DFT results

Ag2SiTe3 [Cm], Hg_Ag, substituted fraction x = 1/12; PET-OMAD-S (machine-learned potential); substitutional energy 0.06 eV
Ta2CN [P-6m2], (11-20) surface, 4.5 Å film; MS1; density of states within about 0.2 eV of the Fermi energy 0.710 states/eV per atom
Au2S4SnSr [I222], (010) slab, 7.6 Å slab; HSE06; calculated E_gap 2.47 eV
AlGe4Hf2 [P-4m2]; HISS; density of states within about 0.4 eV of the Fermi energy 0.222 states/eV per atom
Nb6RhW [I4/mmm], neutral V_W, 32-atom supercell, elemental reference states; BEEF-vdW (remark: doubtful: it includes the strain energy of another functional's geometry); energy of formation 2.23 eV
NbIr [P4/mmm], (101) surface, 9.1 Å film; PBEsol (remark: doubtful: the cells may differ in a second way, such as a distortion that only some of them made, so their differences needn't come from the stated change); surface energy per unit area 2.62 J/m²
Ag2Al5Ni [R3m]; PET-OMat-S (machine-learned potential) (remark: without LO-TO splitting); highest-frequency Γ mode without LO–TO splitting 340 cm⁻¹
RuTi3 [Immm], (010) slab, 13.3 Å slab; HSE06; density of states within about 0.2 eV of the Fermi energy 0.700 states/eV per atom